Computed values

[PBE] PdCo2 (space group Cmcm), spins ferromagnetic: E_f = 0.07 eV/atom
[PBE] CrTi3N4 (space group Pm-3m): magnetic moment per atom = 0.29 Bohr magnetons per atom
[PW91] LaPd2Si (space group R-3m): N(E) within ~0.2 eV of EF = 0.562 states/eV per atom, Fermi-surface average of vF = 5.460 10⁵ m/s
[PET-OMAD-S (machine-learned potential)] GaIn3N4 (space group P3m1): volume = 14.5 Å³/atom
[PBE] MgZn3O4 (space group Cm), -1.2% biaxial strain in the (100) plane (remark: doubtful: it includes the strain energy of another functional's geometry): elastic strain energy = 8.053 meV per atom
[PET-MAD-S 1.6 (machine-learned potential)] ZnCd2Te3 (space group Imm2), -3% biaxial strain in the (010) plane (remark: without LO-TO splitting): highest optical phonon frequency at Γ = 181 1/cm
[r2SCAN] VTa2C3 (space group Immm), -2.4% biaxial strain in the (001) plane: longest V bond length in the first coordination shell = 2.157 Å, lattice strain perpendicular to the (001) planes = 1.633 %
[PBEsol] Zn8S5Se3 (space group P3m1), +3% biaxial strain in the (0001) plane: lattice strain perpendicular to the (0001) planes = -1.838 %
[PBEsol] InSc2Y2N5 (space group R3m): calculated minimum direct energy gap = 1.175 eV
[r2SCAN] Ta2S5 (space group Cmmm), at 3 GPa: volume = 23.6 Å³/atom
[rigid-ion Morse (force field)] SnSiO4 (space group Cmmm), +1% uniaxial strain along [100]: volume = 10.1 Å³/atom
[rigid-ion Morse (force field)] SnTi2SiO8 (space group Pmmm): bulk modulus = 242 GPa